Relaxed structures from a DFT study of Si on S's site in free-standing monolayer 1T-PtS2

They can include metastable forms and reference structures, such as a clean host or a free molecule. Learned potentials proposed many of the starting structures, and made any amorphous part.

A slab (Pt25S49Si, charge +2), relaxed in r2SCAN+rVV10:
75
Lattice="17.6178 0 0 -8.8089 15.2574 0 0 0 18" pbc="T T F"
S 8.222 13.489 7.414
S 16.114 0.153 7.536
S 12.313 0.969 7.842
S 14.034 4.076 7.844
S 7.052 4.064 7.943
S 10.56 4.072 7.9
S 8.824 7.132 7.912
S 7.001 10.132 7.867
S 10.563 10.254 7.928
S 5.122 13.106 7.882
S 5.29 1.004 8.043
S 8.792 0.983 7.963
S 3.616 4.118 7.966
S -1.731 7.105 8.035
S 5.267 7.121 7.964
S 12.373 7.134 7.967
S 3.463 10.149 8.029
S -3.504 10.18 8.007
S 1.724 13.159 8.01
S -5.283 13.278 8.038
S 1.811 1.035 8.108
S 0.01 4.019 8.099
S 1.736 7.101 8.069
S -0.02 10.147 8.067
S -1.776 13.195 8.051
Pt 5.309 15.162 9.027
Pt 12.308 3.01 9.113
Pt 8.794 9.176 9.138
Pt 6.965 12.199 9.051
Pt 8.819 3.047 9.175
Pt 5.332 3.064 9.248
Pt 7.066 6.11 9.172
Pt 10.576 6.102 9.161
Pt 14.107 6.063 9.232
Pt 5.278 9.144 9.205
Pt 12.316 9.172 9.207
Pt -7.05 12.254 9.245
Pt 1.765 15.237 9.18
Pt 3.566 0.015 9.34
Pt 15.759 3.085 9.317
Pt 0.002 6.092 9.334
Pt 3.548 6.113 9.266
Pt -1.778 9.137 9.293
Pt 1.747 9.137 9.308
Pt -3.534 12.2 9.288
Pt -0.015 12.187 9.296
Pt 3.484 12.174 9.265
Pt -8.753 15.176 9.298
Pt -1.745 15.249 9.266
Pt 1.855 3.085 9.375
Si -0.005 2.043 10.13
S 14.043 1.937 10.342
S 8.742 11.244 10.342
S 10.588 2.02 10.398
S 12.31 5.022 10.405
S 8.829 5.088 10.402
S 7.073 8.147 10.406
S 10.535 8.151 10.408
S -5.362 11.203 10.439
S 5.343 11.179 10.446
S 6.999 14.16 10.399
S 3.576 14.301 10.403
S 7.094 2.043 10.479
S -1.79 5.075 10.52
S 5.343 5.109 10.468
S -3.582 8.107 10.478
S 3.553 8.143 10.52
S -1.792 11.173 10.542
S 0.035 14.251 10.498
S 3.62 2.072 10.573
S 1.819 5.119 10.578
S -0.019 8.121 10.559
S 1.749 11.176 10.56
S -7.026 14.228 10.586
S -3.492 14.233 10.553

A slab (Pt25S49Si, charge +2, net moment 2 μB), relaxed in r2SCAN+rVV10:
75
Lattice="17.6178 0 0 -8.8089 15.2574 0 0 0 18" pbc="T T F"
S 3.613 4.124 7.68
S 7.058 4.062 7.725
S 10.554 4.062 7.726
S 13.999 4.124 7.68
S 5.282 7.138 7.725
S 8.806 7.122 7.705
S 12.33 7.138 7.726
S 7.03 10.166 7.726
S 10.582 10.165 7.726
S 8.806 13.119 7.682
S 5.266 1.002 7.777
S 8.806 1.008 7.764
S 12.346 1.002 7.778
S -1.742 7.117 7.778
S 1.736 7.116 7.777
S -3.517 10.179 7.764
S -0.003 10.178 7.781
S 3.512 10.179 7.764
S -5.282 13.247 7.778
S -1.761 13.223 7.781
S 1.756 13.223 7.781
S 5.276 13.248 7.779
S 1.753 1.022 7.853
S 15.858 1.023 7.855
S -0.004 4.064 7.853
Pt 7.046 0 9.019
Pt 10.566 0 9.019
Pt 5.292 3.066 8.98
Pt 8.806 3.052 8.994
Pt 12.32 3.066 8.981
Pt 3.536 6.107 8.98
Pt 7.05 6.108 8.959
Pt 10.562 6.108 8.96
Pt 14.076 6.107 8.981
Pt 8.806 9.15 8.96
Pt -5.287 9.157 8.994
Pt -1.764 9.159 9.019
Pt 1.759 9.159 9.018
Pt 5.282 9.157 8.994
Pt -3.524 12.207 9.019
Pt -0.003 12.208 9.028
Pt 3.519 12.207 9.019
Pt 7.05 12.193 8.982
Pt 10.562 12.193 8.982
Pt 1.838 3.1 9.117
Pt 15.772 3.101 9.119
Pt -0.003 6.119 9.068
Pt 8.806 15.167 9.118
Pt -5.276 15.252 9.068
Pt 5.27 15.252 9.069
Si -0.004 2.037 9.873
S 7.039 2.052 10.243
S 10.573 2.052 10.243
S 5.304 5.1 10.227
S 8.806 5.102 10.215
S 12.308 5.1 10.228
S -3.538 8.127 10.243
S 3.532 8.127 10.243
S 7.056 8.132 10.215
S 10.556 8.132 10.215
S -5.304 11.187 10.243
S 5.299 11.187 10.243
S 8.806 11.165 10.228
S 3.582 2.051 10.317
S 14.029 2.051 10.32
S -1.808 5.135 10.319
S 1.802 5.134 10.318
S -0.003 8.153 10.278
S -1.772 11.186 10.266
S 1.766 11.186 10.266
S -7.031 14.181 10.318
S -3.514 14.235 10.278
S 3.508 14.235 10.279
S 7.026 14.181 10.319
S -0.003 14.251 10.266

A slab (Pt25S49Si), relaxed in r2SCAN+rVV10:
75
Lattice="17.6178 0 0 -8.8089 15.2574 0 0 0 18" pbc="T T F"
S 3.649 4.138 7.702
S 13.969 4.139 7.703
S 8.81 13.075 7.699
S 1.763 1.015 7.841
S 5.288 1.008 7.808
S 8.808 1.009 7.802
S 12.33 1.009 7.806
S 15.855 1.015 7.841
S 0 4.068 7.844
S 7.066 4.064 7.772
S 10.552 4.065 7.773
S -1.757 7.123 7.81
S 1.756 7.123 7.808
S 5.293 7.134 7.771
S 8.81 7.117 7.755
S 12.325 7.135 7.775
S -3.518 10.172 7.805
S -0.001 10.173 7.807
S 3.517 10.172 7.801
S 7.036 10.153 7.77
S 10.583 10.154 7.773
S -5.278 13.222 7.808
S -1.759 13.219 7.806
S 1.757 13.219 7.805
S 5.278 13.222 7.804
Pt 8.809 3.05 9.035
Pt 5.313 3.058 9.028
Pt 12.305 3.058 9.029
Pt 3.545 6.12 9.027
Pt 7.055 6.105 9.008
Pt 10.563 6.105 9.01
Pt 14.073 6.12 9.03
Pt 8.809 9.143 9.007
Pt 5.286 9.152 9.032
Pt 12.332 9.152 9.036
Pt 3.52 12.202 9.05
Pt 7.04 12.175 9.024
Pt 10.577 12.176 9.027
Pt 1.829 3.088 9.081
Pt 15.789 3.088 9.081
Pt 0 6.112 9.07
Pt -1.762 9.156 9.054
Pt 1.761 9.156 9.052
Pt -3.52 12.202 9.054
Pt 0 12.204 9.055
Pt -5.275 15.249 9.068
Pt 5.275 15.249 9.066
Pt 8.809 15.176 9.077
Pt -1.759 15.253 9.053
Pt 1.758 15.253 9.051
Si 0 2.03 9.887
S 7.053 2.031 10.296
S 10.564 2.031 10.295
S 3.572 2.053 10.295
S 14.046 2.051 10.295
S -1.804 5.115 10.297
S 1.805 5.115 10.296
S 5.306 5.096 10.262
S 8.808 5.09 10.263
S 12.312 5.095 10.264
S -3.526 8.141 10.298
S 0.001 8.142 10.301
S 3.527 8.141 10.294
S 7.052 8.132 10.261
S 10.564 8.132 10.264
S -5.282 11.182 10.297
S -1.761 11.187 10.301
S 1.762 11.187 10.299
S 5.282 11.182 10.292
S 8.808 11.164 10.261
S -7.042 14.186 10.294
S -3.518 14.235 10.301
S 0 14.238 10.3
S 3.518 14.234 10.298
S 7.041 14.185 10.292

A slab (Pt25S49Si, net moment 2 μB), relaxed in r2SCAN+rVV10:
75
Lattice="17.6178 0 0 -8.8089 15.2574 0 0 0 18" pbc="T T F"
S 3.635 4.129 7.715
S 13.995 4.124 7.723
S 8.81 13.071 7.697
S 5.269 1.018 7.808
S 8.809 1.021 7.806
S 12.349 1.017 7.805
S 0.001 4.083 7.821
S 7.067 4.056 7.8
S 10.558 4.056 7.8
S -1.761 7.129 7.777
S 1.765 7.131 7.776
S 5.301 7.123 7.775
S 8.813 7.105 7.778
S 12.324 7.124 7.779
S 7.044 10.148 7.775
S 10.582 10.148 7.779
S -3.528 10.177 7.786
S 0 10.185 7.779
S 3.53 10.176 7.783
S -5.291 13.233 7.803
S -1.764 13.233 7.79
S 1.764 13.233 7.788
S 5.29 13.229 7.799
S 1.721 1.037 7.873
S 15.89 1.032 7.865
Pt 7.042 0.003 9.044
Pt 10.577 0.002 9.043
Pt 5.283 3.062 9.035
Pt 12.341 3.059 9.034
Pt -3.527 6.107 9.017
Pt 0.003 6.129 9.035
Pt 3.534 6.113 9.016
Pt 7.053 6.099 9.03
Pt 10.571 6.098 9.032
Pt -5.281 9.149 9.034
Pt 5.287 9.149 9.029
Pt 8.812 9.14 9.02
Pt -1.761 9.164 9.025
Pt 1.764 9.165 9.024
Pt -3.525 12.21 9.036
Pt 0 12.214 9.031
Pt 3.525 12.208 9.033
Pt 7.045 12.177 9.025
Pt 10.573 12.179 9.027
Pt 3.512 0.001 9.068
Pt 8.812 3.046 9.06
Pt -1.744 3.082 9.083
Pt 1.747 3.09 9.09
Pt 8.803 15.211 9.115
Pt 5.295 15.253 9.064
Si 0.02 1.963 10.248
S 7.037 2.033 10.301
S 10.589 2.032 10.299
S 14.1 2.047 10.303
S 3.525 2.055 10.303
S -1.761 5.12 10.289
S 1.772 5.129 10.287
S 5.287 5.098 10.275
S 8.812 5.09 10.29
S 12.338 5.094 10.279
S -3.51 8.132 10.276
S 3.516 8.138 10.274
S 7.048 8.132 10.271
S 10.573 8.131 10.275
S 0.002 8.159 10.273
S -5.274 11.18 10.288
S -1.76 11.192 10.275
S 1.761 11.193 10.274
S 5.275 11.179 10.284
S 8.809 11.164 10.263
S -7.042 14.182 10.301
S -3.524 14.238 10.288
S 0.001 14.244 10.282
S 3.524 14.235 10.286
S 7.037 14.179 10.299

A slab (Pt25S49Si, charge +1, net moment 1 μB), relaxed in r2SCAN+rVV10:
75
Lattice="17.6178 0 0 -8.8089 15.2574 0 0 0 18" pbc="T T F"
S 3.626 4.129 7.696
S 13.993 4.128 7.69
S 5.295 7.125 7.741
S 8.814 7.109 7.729
S 12.331 7.128 7.743
S 7.042 10.153 7.741
S 10.586 10.154 7.747
S 8.808 13.097 7.696
S 5.27 1.009 7.797
S 8.808 1.009 7.788
S 12.345 1.005 7.79
S 15.858 1.034 7.846
S -0.005 4.092 7.834
S 7.068 4.052 7.757
S 10.557 4.053 7.753
S -1.748 7.13 7.778
S 1.751 7.131 7.78
S -3.518 10.18 7.777
S -0.001 10.185 7.784
S 3.519 10.178 7.771
S -5.285 13.238 7.796
S -1.763 13.229 7.791
S 1.758 13.227 7.788
S 5.281 13.234 7.789
S 1.745 1.035 7.85
Pt 7.044 0.002 9.037
Pt 10.572 0 9.035
Pt 8.813 3.046 9.023
Pt 5.296 3.066 9.008
Pt 12.331 3.062 9.001
Pt 3.541 6.121 8.999
Pt 7.058 6.099 8.984
Pt 10.569 6.098 8.984
Pt 14.085 6.11 8.995
Pt -5.281 9.148 9.008
Pt 5.287 9.149 9.001
Pt 8.813 9.138 8.98
Pt -1.761 9.165 9.027
Pt 1.763 9.166 9.025
Pt -3.524 12.208 9.033
Pt -0.001 12.212 9.036
Pt 3.521 12.205 9.028
Pt 7.04 12.169 9.005
Pt 10.574 12.172 9.008
Pt 3.521 -0.001 9.069
Pt 1.81 3.12 9.095
Pt 15.805 3.109 9.098
Pt 0.002 6.134 9.056
Pt 5.281 15.249 9.065
Pt 8.798 15.162 9.092
Si 0.014 1.995 9.895
S 5.302 5.104 10.246
S 8.814 5.094 10.245
S 12.325 5.096 10.246
S 7.055 8.127 10.232
S 10.568 8.124 10.236
S 8.807 11.151 10.24
S 7.044 2.045 10.275
S 10.586 2.043 10.271
S 14.061 2.049 10.31
S 3.559 2.062 10.306
S -1.786 5.135 10.307
S 1.797 5.143 10.301
S -3.523 8.127 10.259
S 3.529 8.138 10.257
S 0.002 8.161 10.281
S -5.285 11.172 10.268
S -1.765 11.191 10.277
S 1.764 11.191 10.275
S 5.283 11.171 10.262
S -7.044 14.169 10.296
S -3.524 14.239 10.286
S 0 14.248 10.281
S 3.52 14.233 10.284
S 7.033 14.164 10.295

A slab (Pt25S49Si, charge +1, net moment 1 μB), relaxed in HSE06:
75
Lattice="17.6268 0 0 -8.8134 15.2653 0 0 0 18" pbc="T T F"
S 3.627 4.138 7.731
S 13.987 4.138 7.709
S 8.808 13.095 7.723
S 5.27 1.014 7.833
S 8.807 1.01 7.82
S 12.345 1.008 7.817
S -0.009 4.091 7.845
S 7.067 4.059 7.786
S 10.559 4.06 7.778
S -1.752 7.135 7.806
S 1.753 7.139 7.808
S 5.297 7.135 7.768
S 8.816 7.117 7.753
S 12.334 7.138 7.769
S -3.522 10.19 7.811
S -0.007 10.192 7.816
S 3.515 10.187 7.802
S 7.042 10.159 7.767
S 10.591 10.162 7.777
S -5.291 13.247 7.829
S -1.769 13.239 7.825
S 1.752 13.237 7.819
S 5.276 13.238 7.815
S 1.739 1.035 7.869
S 15.859 1.029 7.856
Pt 10.573 0.002 9.045
Pt 5.303 3.071 9.024
Pt 8.815 3.052 9.03
Pt 12.329 3.068 9.005
Pt 3.548 6.138 9.009
Pt 7.06 6.109 8.991
Pt 10.57 6.107 8.989
Pt 14.084 6.117 8.998
Pt 8.814 9.145 8.986
Pt -5.286 9.157 9.019
Pt -1.765 9.17 9.037
Pt 1.76 9.173 9.035
Pt 5.287 9.158 9.008
Pt -3.53 12.217 9.047
Pt -0.006 12.22 9.047
Pt 3.517 12.213 9.038
Pt 7.036 12.172 9.011
Pt 10.575 12.179 9.019
Pt 3.517 0.003 9.079
Pt 7.044 0.004 9.051
Pt 1.824 3.13 9.079
Pt 15.807 3.104 9.078
Pt 0.002 6.134 9.056
Pt 8.792 15.157 9.075
Pt 5.279 15.257 9.066
Si 0.033 1.99 9.836
S 5.306 5.114 10.233
S 8.817 5.102 10.229
S 12.326 5.102 10.231
S -3.528 8.129 10.249
S 7.056 8.137 10.217
S 10.569 8.131 10.222
S 3.529 8.153 10.25
S 8.805 11.158 10.226
S 7.051 2.049 10.267
S 10.59 2.049 10.258
S 3.557 2.071 10.291
S 14.074 2.052 10.287
S -1.788 5.123 10.281
S 1.804 5.145 10.275
S 0 8.159 10.267
S -5.291 11.179 10.261
S -1.77 11.196 10.268
S 1.76 11.199 10.266
S 5.279 11.18 10.252
S -7.06 14.182 10.283
S 3.52 14.244 10.271
S 7.033 14.172 10.274
S -3.535 14.251 10.277
S -0.003 14.258 10.272

A slab (Pt25S49Si), relaxed in HSE06:
75
Lattice="17.6268 0 0 -8.8134 15.2653 0 0 0 18" pbc="T T F"
S 3.659 4.148 7.721
S 13.968 4.148 7.722
S 8.814 13.075 7.721
S 1.765 1.017 7.846
S 5.292 1.013 7.826
S 8.813 1.012 7.824
S 12.335 1.013 7.826
S 15.863 1.017 7.846
S 0 4.073 7.846
S 7.072 4.071 7.799
S 10.555 4.071 7.799
S -1.76 7.13 7.826
S 1.76 7.13 7.826
S 5.299 7.142 7.798
S 8.814 7.124 7.784
S 12.328 7.142 7.799
S -3.521 10.18 7.825
S 0 10.18 7.823
S 3.521 10.18 7.824
S 7.04 10.158 7.798
S 10.587 10.159 7.799
S -5.282 13.229 7.826
S -1.76 13.228 7.823
S 1.76 13.228 7.823
S 5.282 13.229 7.826
Pt 5.318 3.063 9.029
Pt 8.813 3.053 9.04
Pt 12.309 3.063 9.029
Pt 3.549 6.128 9.029
Pt 7.059 6.111 9.016
Pt 10.568 6.111 9.017
Pt 14.078 6.128 9.029
Pt 8.813 9.15 9.016
Pt -5.288 9.159 9.04
Pt 5.288 9.159 9.04
Pt 7.044 12.181 9.028
Pt 10.583 12.181 9.029
Pt 1.837 3.096 9.053
Pt 15.79 3.096 9.053
Pt 0 6.116 9.061
Pt -1.762 9.163 9.051
Pt 1.762 9.163 9.051
Pt -3.522 12.211 9.051
Pt 0 12.212 9.051
Pt 3.522 12.211 9.051
Pt 8.813 15.179 9.053
Pt -5.28 15.261 9.062
Pt -1.76 15.263 9.051
Pt 1.76 15.263 9.051
Pt 5.28 15.261 9.061
Si 0 2.035 9.818
S 5.307 5.099 10.246
S 12.32 5.099 10.246
S 7.055 8.139 10.25
S 8.813 11.173 10.246
S 7.058 2.031 10.278
S 10.569 2.031 10.278
S 3.568 2.058 10.266
S 14.059 2.058 10.266
S -1.803 5.115 10.267
S 1.803 5.115 10.267
S 8.813 5.094 10.25
S -3.525 8.149 10.279
S 0 8.145 10.276
S 3.525 8.15 10.278
S 10.571 8.139 10.25
S -5.281 11.191 10.279
S -1.761 11.195 10.277
S 1.762 11.195 10.277
S 5.281 11.191 10.278
S -7.049 14.199 10.267
S -3.523 14.246 10.276
S 0 14.246 10.277
S 3.523 14.246 10.276
S 7.048 14.199 10.266

A slab (Pt25S49Si, charge +2, net moment 2 μB), relaxed in HSE06:
75
Lattice="17.6268 0 0 -8.8134 15.2653 0 0 0 18" pbc="T T F"
S 3.631 4.132 7.703
S 13.994 4.132 7.704
S 8.813 7.125 7.729
S 8.812 13.11 7.706
S 5.275 1.002 7.812
S 8.813 1.005 7.804
S 12.351 1.002 7.813
S 7.068 4.063 7.756
S 10.558 4.063 7.756
S -1.744 7.123 7.802
S 1.743 7.123 7.801
S 5.291 7.144 7.751
S 12.335 7.144 7.751
S -3.515 10.187 7.796
S -0.001 10.185 7.812
S 3.514 10.187 7.797
S 7.035 10.168 7.753
S 10.59 10.168 7.752
S -1.76 13.231 7.817
S 1.759 13.231 7.818
S -5.281 13.251 7.81
S 5.28 13.251 7.811
S 1.755 1.02 7.863
S 15.871 1.019 7.863
S 0 4.063 7.856
Pt 7.052 0 9.037
Pt 10.574 0 9.038
Pt 5.307 3.07 8.992
Pt 8.813 3.053 9.008
Pt 12.319 3.07 8.993
Pt 3.548 6.118 8.985
Pt 7.059 6.113 8.967
Pt 10.567 6.113 8.967
Pt 14.078 6.118 8.986
Pt -5.287 9.161 9.002
Pt -1.763 9.163 9.028
Pt 1.762 9.163 9.028
Pt 5.286 9.162 9.002
Pt 8.813 9.15 8.966
Pt -3.524 12.213 9.033
Pt -0.001 12.214 9.043
Pt 3.522 12.213 9.034
Pt 7.053 12.188 8.991
Pt 10.572 12.189 8.991
Pt 1.851 3.106 9.093
Pt 15.776 3.105 9.092
Pt 0 6.119 9.063
Pt 8.813 15.16 9.1
Pt -5.28 15.261 9.074
Pt 5.279 15.261 9.074
Si 0 2.035 9.801
S 7.046 2.054 10.241
S 10.58 2.054 10.242
S 5.313 5.107 10.213
S 8.813 5.107 10.205
S 12.313 5.107 10.214
S -3.538 8.132 10.233
S 3.537 8.131 10.233
S 7.063 8.136 10.202
S 10.563 8.136 10.202
S -5.305 11.189 10.237
S 5.303 11.189 10.237
S 8.813 11.164 10.215
S 3.578 2.059 10.294
S 14.049 2.06 10.294
S -1.808 5.127 10.287
S 1.808 5.128 10.287
S -0.001 8.148 10.26
S -1.771 11.19 10.258
S 1.769 11.19 10.259
S -7.042 14.189 10.297
S -3.521 14.245 10.27
S 3.52 14.245 10.271
S 7.042 14.189 10.297
S -0.001 14.257 10.264

A slab (Pt25S49Si, charge -1, net moment 1 μB), relaxed in r2SCAN+rVV10:
75
Lattice="17.6178 0 0 -8.8089 15.2574 0 0 0 18" pbc="T T F"
S 3.675 4.16 7.691
S 13.936 4.16 7.692
S 8.805 13.047 7.694
S 5.283 1.022 7.805
S 8.806 1.025 7.805
S 12.328 1.022 7.806
S 7.067 4.075 7.798
S 10.544 4.075 7.798
S -1.768 7.122 7.804
S 1.762 7.122 7.804
S 5.297 7.141 7.798
S 8.805 7.123 7.793
S 12.314 7.141 7.798
S -3.532 10.171 7.805
S -0.003 10.173 7.791
S 3.525 10.171 7.805
S 7.036 10.152 7.799
S 10.575 10.152 7.799
S -5.291 13.223 7.806
S -1.766 13.225 7.792
S 1.759 13.225 7.792
S 5.284 13.223 7.806
S 1.738 1.03 7.859
S 15.873 1.03 7.86
S -0.004 4.048 7.857
Pt 7.044 0.001 9.045
Pt 10.567 0.001 9.045
Pt 5.302 3.061 9.038
Pt 12.309 3.061 9.038
Pt 3.537 6.118 9.038
Pt 7.049 6.108 9.041
Pt 10.562 6.108 9.041
Pt 14.074 6.118 9.038
Pt -1.764 9.158 9.045
Pt 1.758 9.158 9.045
Pt 8.805 9.15 9.042
Pt -3.526 12.208 9.045
Pt -0.003 12.208 9.038
Pt 3.519 12.208 9.046
Pt 7.041 12.187 9.04
Pt 10.57 12.187 9.04
Pt 3.522 0.001 9.059
Pt 14.089 0.001 9.059
Pt 1.786 3.07 9.082
Pt 8.805 3.053 9.056
Pt 15.825 3.07 9.083
Pt -0.003 6.107 9.057
Pt 5.282 9.157 9.056
Pt 12.329 9.157 9.056
Pt 8.806 15.227 9.086
Si -0.003 2.037 10.174
S 7.045 2.022 10.308
S 10.565 2.022 10.308
S 3.551 2.052 10.287
S 14.06 2.052 10.287
S -1.793 5.108 10.286
S 1.787 5.108 10.285
S 5.29 5.093 10.28
S 8.806 5.088 10.295
S 12.321 5.093 10.28
S -3.516 8.148 10.308
S -0.003 8.148 10.29
S 3.509 8.148 10.308
S 7.044 8.139 10.295
S 10.567 8.139 10.295
S -5.275 11.196 10.309
S -1.76 11.194 10.288
S 1.753 11.193 10.288
S 5.268 11.196 10.309
S 8.806 11.181 10.282
S -7.047 14.208 10.289
S -3.519 14.238 10.291
S -0.003 14.237 10.288
S 3.513 14.238 10.291
S 7.041 14.208 10.289

A slab (Pt25S49Si, charge -2), relaxed in r2SCAN+rVV10:
75
Lattice="17.6178 0 0 -8.8089 15.2574 0 0 0 18" pbc="T T F"
S 3.739 4.198 7.609
S 13.87 4.198 7.609
S 8.805 12.972 7.609
S -0.004 10.171 7.74
S -1.768 13.227 7.74
S 1.76 13.227 7.74
S 1.724 1.039 7.819
S 5.282 1.029 7.76
S 8.805 1.034 7.767
S 12.327 1.029 7.76
S 15.885 1.039 7.819
S -0.004 4.033 7.819
S 7.073 4.078 7.772
S 10.536 4.078 7.772
S -1.774 7.119 7.76
S 1.766 7.119 7.761
S 5.302 7.145 7.772
S 8.804 7.123 7.772
S 12.307 7.146 7.772
S 7.034 10.145 7.772
S 10.575 10.145 7.772
S -3.54 10.167 7.767
S 3.532 10.167 7.768
S -5.297 13.22 7.76
S 5.288 13.22 7.76
Pt -0.004 0.016 9.049
Pt 3.514 0.006 9.007
Pt 7.041 0.002 8.999
Pt 10.568 0.002 8.999
Pt 14.096 0.006 9.006
Pt -1.755 3.048 9.049
Pt 1.746 3.047 9.049
Pt 5.296 3.063 8.996
Pt 8.805 3.053 9.032
Pt 12.313 3.063 8.996
Pt -0.004 6.099 9.007
Pt 3.534 6.114 8.997
Pt 7.047 6.108 9.018
Pt 10.562 6.108 9.018
Pt 14.075 6.114 8.996
Pt -5.289 9.158 9.032
Pt -1.765 9.156 8.999
Pt 1.756 9.156 8.999
Pt 5.28 9.158 9.032
Pt 8.805 9.152 9.018
Pt -3.528 12.211 8.999
Pt -0.004 12.209 8.986
Pt 3.52 12.211 8.999
Pt 7.043 12.191 8.996
Pt 10.566 12.191 8.996
S 3.532 2.053 10.229
S 14.078 2.053 10.229
S -1.787 5.091 10.229
S 1.778 5.091 10.229
S 5.282 5.089 10.244
S 12.327 5.089 10.244
S -0.004 8.149 10.243
S -1.758 11.196 10.239
S 1.749 11.196 10.239
S 8.805 11.191 10.244
S -7.059 14.224 10.229
S -3.52 14.239 10.242
S -0.004 14.234 10.239
S 3.512 14.239 10.242
S 7.051 14.224 10.229
S 7.037 2.011 10.278
S 10.572 2.011 10.278
S 8.805 5.085 10.273
S -3.503 8.148 10.279
S 3.494 8.148 10.279
S 7.04 8.142 10.273
S 10.569 8.142 10.273
S -5.27 11.209 10.278
S 5.262 11.209 10.279
Si -0.004 2.037 10.391

A slab (Pt25S49Si, charge -2, net moment 2 μB), relaxed in r2SCAN+rVV10:
75
Lattice="17.6178 0 0 -8.8089 15.2574 0 0 0 18" pbc="T T F"
S 3.68 4.159 7.679
S 13.937 4.16 7.68
S 8.809 13.043 7.679
S 1.72 1.041 7.843
S 5.288 1.022 7.796
S 8.81 1.016 7.798
S 12.329 1.02 7.801
S 15.904 1.046 7.84
S -0.001 4.014 7.84
S 7.073 4.072 7.789
S 10.545 4.072 7.789
S -1.765 7.122 7.8
S 1.77 7.121 7.794
S 5.302 7.142 7.789
S 8.809 7.12 7.781
S 12.316 7.141 7.789
S 7.037 10.147 7.789
S 10.58 10.148 7.789
S -3.522 10.172 7.798
S -0.001 10.167 7.801
S 3.523 10.172 7.798
S -5.287 13.22 7.797
S -1.765 13.225 7.8
S 1.766 13.226 7.801
S 5.288 13.217 7.796
Pt 7.04 0 9.047
Pt 10.576 0 9.048
Pt 5.306 3.059 9.028
Pt 12.312 3.059 9.029
Pt 3.541 6.117 9.028
Pt 7.053 6.106 9.031
Pt 10.565 6.106 9.031
Pt 14.077 6.117 9.029
Pt 1.758 9.147 9.047
Pt 8.809 9.148 9.031
Pt -1.76 9.15 9.048
Pt -3.527 12.211 9.046
Pt 0 12.206 9.044
Pt 3.528 12.214 9.047
Pt 7.044 12.185 9.029
Pt 10.574 12.185 9.028
Pt 8.809 3.049 9.051
Pt 1.791 3.069 9.077
Pt 15.827 3.069 9.078
Pt 0.001 6.118 9.053
Pt -5.283 9.156 9.05
Pt 5.281 9.157 9.051
Pt 5.273 15.249 9.053
Pt 8.808 15.224 9.077
Pt -5.273 15.251 9.052
Si -0.001 2.035 10.154
S 7.047 2.023 10.303
S 10.57 2.023 10.304
S 3.557 2.05 10.276
S 14.062 2.053 10.278
S -1.794 5.105 10.278
S 1.791 5.107 10.274
S 5.296 5.092 10.272
S 8.809 5.09 10.288
S 12.322 5.092 10.273
S -3.514 8.144 10.303
S 3.512 8.143 10.302
S 7.05 8.137 10.287
S 10.568 8.136 10.288
S -0.002 8.178 10.319
S -5.275 11.195 10.303
S -1.755 11.193 10.295
S 1.755 11.193 10.296
S 5.275 11.196 10.302
S 8.81 11.177 10.272
S -7.045 14.204 10.277
S -3.494 14.222 10.316
S 0 14.232 10.296
S 3.486 14.221 10.321
S 7.044 14.205 10.275

A slab (Pt25S49Si), relaxed in r2SCAN+rVV10:
75
Lattice="17.6178 0 0 -8.8089 15.2574 0 0 0 18" pbc="T T F"
S 1.736 1.032 7.693
S 5.278 1.018 7.703
S 8.812 1.021 7.709
S 12.339 1.033 7.691
S 15.853 1.08 7.654
S -0.056 4.04 7.654
S 14.128 4.049 7.677
S 3.527 4.067 7.676
S 7.049 4.064 7.711
S 10.587 4.061 7.714
S -1.772 7.107 7.691
S 1.741 7.104 7.691
S 5.281 7.122 7.705
S 8.813 7.118 7.713
S 12.347 7.11 7.714
S -3.525 10.168 7.709
S -0.007 10.168 7.699
S 3.52 10.174 7.701
S 7.044 10.175 7.705
S 10.576 10.173 7.711
S -5.289 13.23 7.703
S -1.765 13.225 7.705
S 1.762 13.231 7.699
S 5.289 13.25 7.691
S 8.812 13.222 7.676
Pt -0.017 0.029 8.905
Pt 3.504 0.011 8.936
Pt 7.044 0.004 8.947
Pt 10.581 0.008 8.943
Pt 14.116 0.042 8.924
Si -1.764 3.053 8.889
Pt 1.728 3.053 8.905
Pt 5.27 3.053 8.945
Pt 12.369 3.055 8.946
Pt -0.025 6.064 8.923
Pt 3.508 6.089 8.936
Pt 14.11 6.07 8.947
Pt -1.763 9.142 8.943
Pt 1.755 9.143 8.937
Pt 5.28 9.158 8.95
Pt -7.055 12.219 8.945
Pt -3.528 12.208 8.948
Pt 0.001 12.206 8.942
Pt 3.53 12.218 8.937
Pt 7.051 12.227 8.937
Pt 8.82 3.051 8.957
Pt 7.043 6.102 8.952
Pt 10.578 6.099 8.955
Pt -5.28 9.146 8.957
Pt 8.808 9.158 8.952
S 7.041 2.039 10.192
S 10.598 2.043 10.191
S 3.473 2.051 10.17
S 14.163 2.052 10.19
S -1.743 5.018 10.19
S 1.729 5.059 10.172
S 5.271 5.086 10.187
S 8.811 5.088 10.197
S 12.347 5.078 10.199
S -3.517 8.11 10.191
S -0.002 8.104 10.175
S 3.514 8.127 10.183
S 7.043 8.14 10.194
S 10.57 8.135 10.197
S -5.292 11.192 10.193
S -1.761 11.182 10.187
S 1.768 11.186 10.179
S 5.289 11.203 10.183
S 8.802 11.202 10.187
S -3.536 14.248 10.187
S 0.007 14.244 10.187
S -7.086 14.276 10.171
S 3.551 14.259 10.175
S 7.055 14.282 10.173
Pt -0.194 2.147 10.346
